Simulation summary

ωB97M-V//ωB97X-D3(BJ) gives the gas-phase ion-pair formation e⁻ + Co(EtCp)H → CoH⁺ + EtCp⁻ + e⁻ (remark: not checked against measurements) a minimum energy thermochemically required for the reaction at 0 K of 9.54 eV.

PBE0-D3(BJ)//ωB97X-D3(BJ) predicts that the gas-phase dissociative electron attachment e⁻ + iPrNH2 → iPr⁻ + NH2 (parent molecule: isopropylamine) (remark: not checked against measurements) has a minimum energy thermochemically required for the reaction at 0 K of 3.86 eV.

PBE0-D3(BJ)//ωB97X-D3(BJ) predicts that the dissociative attachment process e + TaCl$_{4}$(OSiH$_{3}$) → Cl⁻ + TaCl$_{3}$(OSiH$_{3}$) in the gas phase (remark: not checked against measurements) has a minimum energy thermochemically required for the reaction at 0 K of 0.35 eV.

CCSD(T)//ωB97X-D3(BJ) gives the gas-phase dissociative electron attachment e⁻ + SiMe3(NCO) → SiMe3⁻ + NCO (remark: not checked against measurements) a minimum energy thermochemically required for the reaction at 0 K of 4.47 eV.

PBE0-D3(BJ)//ωB97X-D3(BJ) gives the gas-phase electron-impact dissociative ionization CHBr + e⁻ → H⁺ + CBr + 2e⁻ (remark: a ground state's spin is unsure) a minimum energy thermochemically required for the reaction at 0 K of 16.93 eV.

r2SCAN-D4//ωB97X-D3(BJ) gives the gas-phase dissociative ionization e⁻ + BBr3(OMe2) → BBr2(OMe2)⁺ + Br + 2 e⁻ (remark: not checked against measurements) a minimum energy thermochemically required for the reaction at 0 K of 9.38 eV.

r2SCAN-D4//ωB97X-D3(BJ) predicts that the electron-induced heterolysis ZrO(OH) → ZrO⁺ + OH⁻ in the gas phase (remark: not checked against measurements) has a minimum energy thermochemically required for the reaction at 0 K of 10.32 eV.

PBE0-D3(BJ)//ωB97X-D3(BJ) predicts that the IrO⁻ + Br dissociation channel of electron attachment to an isolated IrOBr molecule (remark: not checked against measurements) has a minimum energy thermochemically required for the reaction at 0 K of 1.46 eV.

CCSD(T)//ωB97X-D3(BJ) predicts that ion-pair production in the gas phase (e + SiF$_{2}$Br → SiFBr⁺ + F⁻ + e) (remark: not checked against measurements) has a minimum energy thermochemically required for the reaction at 0 K of 11.12 eV.

B2GP-PLYP-D3(BJ)//ωB97X-D3(BJ) gives the gas-phase ion-pair formation e⁻ + InMe3(thf) → InMe3⁻ + THF⁺ + e⁻ (thf: tetrahydrofuran) (remark: not checked against measurements) a minimum energy thermochemically required for the reaction at 0 K of 9.75 eV.

r2SCAN-D4//ωB97X-D3(BJ) predicts that the gas-phase dissociative ionization e⁻ + InCl(NMe3) → In(NMe3) + Cl⁺ + 2 e⁻ (remark: not checked against measurements) has a minimum energy thermochemically required for the reaction at 0 K of 17.64 eV.

CCSD(T)//ωB97X-D3(BJ) gives the gas-phase dissociative ionization e⁻ + W(CO)2(PH3) → W(CO)(PH3) + CO⁺ + 2 e⁻ (remark: not checked against measurements; some of this molecule's thresholds have a large triples correction) a minimum energy thermochemically required for the reaction at 0 K of 16.72 eV.